Calculated properties

[PBEsol on HSE06 geometries] monoclinic HfO₂, Ru substituting for Hf, charge +2, spin 1, about C1 symmetry, nucleus: O with 1 Ru at 1.85 Å and 2 Hf at 2.25 to 2.26 Å, 1.85 Å from the atom with the most spin: isotropic ¹⁷O hyperfine coupling a = -5.61 MHz, axial ¹⁷O hyperfine coupling b (A∥ = a + 2b) = -10.5 MHz, quadrupole coupling eQVzz/h of ¹⁷O = -4.90 MHz, net spin on the atom (in its Voronoi cell) = 0.183 electrons
[HSE06] alpha-quartz SiO₂ (space group P3₂21), C substituting for O, charge +1, spin 1/2, about C1 symmetry, nucleus: O with 1 C at 1.38 Å and 1 Si at 1.67 Å, 1.38 Å from the atom with the most spin (remark: this charge is never the stable one): isotropic ¹⁷O hyperfine coupling a = -17.8 MHz, axial ¹⁷O hyperfine coupling b (A∥ = a + 2b) = -25.9 MHz, quadrupole coupling eQVzz/h of ¹⁷O = -10.2 MHz, field-gradient asymmetry η = 0.18, net spin on the atom (in its Voronoi cell) = 0.141 electrons, net s spin on the atom (in its PAW sphere) = 0.003 electrons
[r²SCAN on HSE06 geometries] InGaZnO₄ (indium gallium zinc oxide) (space group P2/m), Se substituting for O, Ga and Zn ordered in rows, charge +1, spin 1/2, on the O site with 2 Ga and 2 Zn at a mean 2.03 Å, about Cs symmetry, nucleus: O with 2 Ga at 1.88 Å and 1 Zn at 2.03 Å, 2.92 Å from the atom with the most spin (remark: this charge is never the stable one; in a test radical the isotropic part was over 25% off the all-electron value): isotropic ¹⁷O hyperfine coupling a = -23.3 MHz, axial ¹⁷O hyperfine coupling b (A∥ = a + 2b) = -7.56 MHz
[PBEsol on HSE06 geometries] MgO (magnesium oxide) (space group Fm3̄m), C substituting for O, charge +3, spin 1/2, about Cs symmetry, nucleus: O with 6 Mg at 1.99 to 2.15 Å, 3.94 Å from the atom with the most spin, mean of 2 alike (remark: this charge is never the stable one): isotropic ¹⁷O hyperfine coupling a = -1.05 MHz, axial ¹⁷O hyperfine coupling b (A∥ = a + 2b) = -0.53 MHz, quadrupole coupling eQVzz/h of ¹⁷O = -0.42 MHz, net spin on the atom (in its Voronoi cell) = 0.003 electrons
[PBEsol on HSE06 geometries] cubic In₂O₃, N–N complex (N_O–N_O), charge +1, spin 1/2, about C2 symmetry, nucleus: O with 4 In at 2.12 to 2.27 Å, 3.28 Å from the atom with the most spin, mean of 2 alike: isotropic ¹⁷O hyperfine coupling a = -12.1 MHz, axial ¹⁷O hyperfine coupling b (A∥ = a + 2b) = -3.17 MHz, quadrupole coupling eQVzz/h of ¹⁷O = -1.45 MHz, net spin on the atom (in its Voronoi cell) = 0.021 electrons
[PBEsol on HSE06 geometries] alpha-Al₂O₃ (space group R3̄c), As substituting for O, charge 0, spin 1/2, about C2 symmetry, nucleus: O with 4 Al at 1.80 to 2.17 Å, 2.82 Å from the atom with the most spin, mean of 2 alike: isotropic ¹⁷O hyperfine coupling a = -7.76 MHz, axial ¹⁷O hyperfine coupling b (A∥ = a + 2b) = -2.19 MHz, quadrupole coupling eQVzz/h of ¹⁷O = 2.12 MHz, net spin on the atom (in its Voronoi cell) = 0.013 electrons
[DD-PBE0 on HSE06 geometries] rutile TiO2 (space group P42/mnm), vacancy of O, charge +1, spin 1/2, about Cs symmetry, nucleus: O with 3 Ti at 1.87 to 2.00 Å, 2.0 Å from the atom with the most spin (remark: the defect's images may have set the spin's place; its structure isn't quite that of the measured centre): isotropic ¹⁷O hyperfine coupling a = 6.37 MHz, axial ¹⁷O hyperfine coupling b (A∥ = a + 2b) = -3.12 MHz, net spin on the atom (in its Voronoi cell) = 0.013 electrons
[r²SCAN on HSE06 geometries] zircon-type HfSiO₄, N substituting for O, charge 0, spin 1/2, about Cs symmetry, nucleus: O with 1 Si at 1.63 Å and 2 Hf at 2.11 to 2.28 Å, 2.82 Å from the atom with the most spin, mean of 2 alike (remark: in a test radical the isotropic part was over 25% off the all-electron value): isotropic ¹⁷O hyperfine coupling a = -9.10 MHz, axial ¹⁷O hyperfine coupling b (A∥ = a + 2b) = -4.29 MHz